According to r2SCAN, the Σ57 (871)[-111] symmetric tilt grain boundary in fcc Al (remark: may depend on the cell's size) has a shortest Al-Al distance of 2.59 Å.
At the r2SCAN level, the Σ51 (551)[1-10] symmetric tilt grain boundary in CsCl-type RhAl shows a shortest Al-Al distance of 2.50 Å, a shortest Al-Rh distance of 2.36 Å and a shortest Rh-Rh distance of 2.76 Å.
According to r2SCAN, the Σ75 (7-51)[11-2] symmetric tilt grain boundary in CsCl-type RuAl has a shortest Al-Al distance of 2.68 Å, a shortest Al-Ru distance of 2.34 Å and a shortest Ru-Ru distance of 2.39 Å.
At the r2SCAN level, the Σ53 (6-41)[11-2] symmetric tilt grain boundary in CsCl-type IrAl shows a shortest Al-Al distance of 2.70 Å, a shortest Al-Ir distance of 2.37 Å and a shortest Ir-Ir distance of 2.48 Å.